formula & symmetry & method & remark & result \\
\hline
GaAl3As3Sb & Amm2 & LDA & doubtful: the gap is so narrow that the bands may be inverted & harmonic mean of the directional hole effective masses 0.158 m_e \\
MgZn5S5Se & Cm & r2SCAN & - & harmonic mean of the directional hole effective masses 0.449 m_e \\
AgBF4 & Cmcm & r2SCAN & doubtful & harmonic mean of the directional hole effective masses 5.061 m_e \\
NbTe2Br2 & P-1 & rev-vdW-DF2 & - & harmonic mean of the directional hole effective masses 1.313 m_e; Voigt–Reuss–Hill shear modulus 14.03 GPa; VRH-averaged elastic modulus E 35.58 GPa; Poisson's ratio (Hill) 0.268 \\
Ag2Al2SO3 & Pc & r2SCAN & - & harmonic mean of the directional hole effective masses 2.393 m_e; max. Γ phonon freq. (computed cell) 898.5 cm^-1; alloy formation enthalpy from the Pna21 parent compounds AgAlO2 and AgAlS2 -4.533 meV/atom \\
SrGeSSe & P4/mmm & LDA & - & harmonic mean of the directional hole effective masses 0.104 m_e \\
RbK3Br4F4 & Amm2 & HSE06 & - & harmonic mean of the directional hole effective masses 1.871 m_e; Voigt–Reuss–Hill shear modulus 6.24 GPa; VRH-averaged elastic modulus E 16.96 GPa; max. Γ phonon freq. (computed cell) 300.7 cm^-1; alloy formation enthalpy from the I4/mmm parent compounds KBrF and RbBrF 3.356 meV/atom; Poisson's ratio (Hill) 0.359 \\
CuBTeSe & Cc & r2SCAN & - & harmonic mean of the directional hole effective masses 0.247 m_e; Voigt–Reuss–Hill shear modulus 49.54 GPa; VRH-averaged elastic modulus E 124.4 GPa; Poisson's ratio (Hill) 0.256; longitudinal sound velocity v_l (polycrystalline) 4.985 km/s \\
CsScTe2 & C2/c & GAM & - & harmonic mean of the directional hole effective masses 1.168 m_e \\
BaYTe2F & P4/mmm & r2SCAN & - & harmonic mean of the directional hole effective masses 0.401 m_e \\
Ba2SrLu4O9 & R3 & r2SCAN+D3(BJ) & - & harmonic mean of the directional hole effective masses 1.183 m_e; max. Γ phonon freq. (computed cell) 697.8 cm^-1; alloy formation enthalpy from the R3 parent compounds Ba3Lu4O9 and Sr3Lu4O9 -11.57 meV/atom \\
YGaCO & P63mc & r2SCAN & - & harmonic mean of the directional hole effective masses 0.472 m_e \\